Calculated properties

harmonic transition-state theory on rev-vdW-DF2 gives CH3CH(CH3)OH(ad) → CH3CH(CH3)O(ad) + H(ad) on Cp/Mo(110) (Cp precoverage 2.3 × 10¹⁴ cm⁻²) (A = 1.75 nm²) (remark: this method missed its lab check on clean surfaces' barriers; any barrier to entering the layer is left out; may be too fast, as any rise to the separated fragments isn't counted) a log10(reaction probability per collision from the gas) at 300 °C, site blocking by the layer ignored of 0.0.

harmonic transition-state theory on r2SCAN+rVV10//rev-vdW-DF2 predicts that RuCl2(CO)3* dissociation into RuCl2(CO)2* and CO* on Zn-precovered Ru(0001) (15.7 Zn/nm²) (A = 1.02 nm²) (remark: the same calculation in rev-vdW-DF2 missed its lab check on clean surfaces' barriers; may be too fast, as any rise to the separated fragments isn't counted) has a log10 of the reaction probability per gas-surface collision at 300 °C of 0.0.